GaBAl₆N₄As₄ (space group P1) | r2SCAN | enthalpy of formation: -0.66 eV per atom
NiNbGe (space group Pnma) | HSE06 | enthalpy of formation: -0.59 eV per atom
RuCoSrGe₂ (space group I-4m2) | r2SCAN | enthalpy of formation: -0.45 eV per atom
IrCuS₂, (11-20) slab, ca. 14 Å thick, in the ordered crystal's own setting, outermost Ir sites occupied by Rh | HSE06 | E_vac − E_VBM: 5.84 eV
rhombohedral FeBiO₃ | HSE06 | calculated widest band gap in the vicinity of the Fermi level: 3.454 eV | calculated gap between the highest occupied and lowest unoccupied levels: 3.454 eV | max. atomic spin moment ms: 4.065 μB [experiment: ordered moment = 3.75 μB (R3c, for Fe)]
ScAuCuGa (space group F-43m) | HSE06 (remark: doubtful: it includes the strain energy of another functional's geometry) | enthalpy of formation: -0.55 eV per atom
AlAgSe₂ (space group P3m1) | r2SCAN | calculated widest band gap in the vicinity of the Fermi level: 1.467 eV | calculated gap between the highest occupied and lowest unoccupied levels: 1.467 eV [experiment: AlAgSe2 (chalcopyrite, I-42d): band gap = 2.55 eV]
CoSeBr (space group Pmmn) | HSE06 | max. atomic spin moment ms: 0.015 μB
U4PdPt3Au16 (space group P-43m) | SevenNet-0 (machine-learned potential) (remark: doubtful: the cell and its end members may not have kept one structure) | formation energy referenced to the F-43m phases of UPdAu₄ and UPtAu₄: -2.038 meV per atom
GaCd₂CuS₄ (space group I-42m) | r2SCAN | atomic volume: 21.9 Å3/atom
RuRbF₆ (space group R-3m), (11-20) slab, t_film = 7.8 Å | PBEsol | electron affinity χ: 6.50 eV
Mn5Ga6 (space group Immm) | EV93 | calculated E_gap: 0.00 eV
Ni₉Pd₂Co (space group P4/mmm), neutral vacancy on the Ni sublattice (site 2 of 4), 48-atom supercell | r2SCAN (remark: doubtful) | cell spin magnetic moment: 38.03 μB
NaSe₂ (space group I-42d), Te replacing Se (4-fold site), 1/32 substitution | r2SCAN | calculated widest band gap in the vicinity of the Fermi level: 1.440 eV | calculated gap between the highest occupied and lowest unoccupied levels: 1.440 eV
AlPd₆Ba₂B (space group C2/m), neutral vacancy on the Pd sublattice, 30-atom supercell | HSE06 | density of states within about 0.4 eV of the Fermi energy: 0.321 states/eV per atom
VW (space group Fd-3m), (111) surface, 14.1 Å film | PBEsol | work function: 3.93 eV
Sn₅Ag (space group Fmmm), neutral vacancy on the Sn sublattice (site 2 of 3), 24-atom supercell | PBEsol | mean outward NN displacement Δr around the defect: -0.001 Å | largest displacement of a host atom: 0.292 Å
Mg4La2PtCu (space group Amm2), (010) surface, 8.7 Å film | PBEsol | surface energy σ: 1.04 J m⁻²
Ir₈Mo (space group I4/mmm), (100) slab, t_film = 12.2 Å | HSE06 | density of states within about 0.2 eV of the Fermi energy: 0.659 states/eV per atom
PdTeI (space group P4₂/mmc), Cu replacing Pd, 1/8 substitution | PBEsol | density of states within about 0.4 eV of the Fermi energy: 0.489 states/eV per atom
scheelite-type BaMoO4 (space group I41/a) | HISS | calculated widest band gap in the vicinity of the Fermi level: 6.472 eV | calculated gap between the highest occupied and lowest unoccupied levels: 6.472 eV [experiment: optical gap = 4.47 eV (scheelite, powder, ball-milled 30 min at 850 rpm, crystallite size 27 nm, UV-Vis absorption)]
MoPt2-type Pt₂W, Sn replacing W, 1/9 substitution | HSE06 | density of states within about 0.4 eV of the Fermi energy: 0.385 states/eV per atom
MnSrF₆ (space group R-3m), (11-20) slab, t_film = 10.7 Å | r²SCAN+rVV10 | electron affinity χ: 5.98 eV
InPb2I5 (space group Fmmm), Tl substituting for In, 1 in 4 | revTPSS | calculated widest band gap in the vicinity of the Fermi level: 1.929 eV | calculated gap between the highest occupied and lowest unoccupied levels: 1.929 eV